| Compound | Symmetry | System | Method | Result | experiment |
|---|---|---|---|---|---|
| tetragonal Rh2W | I4/mmm, no. 139 | - | r²SCAN | volume per atom 14 Å^3/atom | - |
| AgAlTe2 | I-42d | - | HSE06 | computed smallest valence-to-conduction band gap at the same k-point 2.074 eV; mh* (harmonic average over directions) 0.332 m0 | band gap 2.27 eV (chalcopyrite, 300 K) |
| CO2-III | - | [100] axis strained uniaxially by -2.4% | DD-r2SCANH | computed smallest valence-to-conduction band gap at the same k-point 12.37 eV | - |
| tetragonal Mo4W5Ta | P4/mmm, no. 123 | +1.5% biaxial strain parallel to (001) | r²SCAN | a 3.221 Å; c lattice constant 15.75 Å; density 15.08 g/cm3; mean nearest-neighbour (NN) spacing 2.761 Å; shortest W–X distance (X in the first shell) 2.751 Å; d_max from W to its first coordination shell 2.804 Å | - |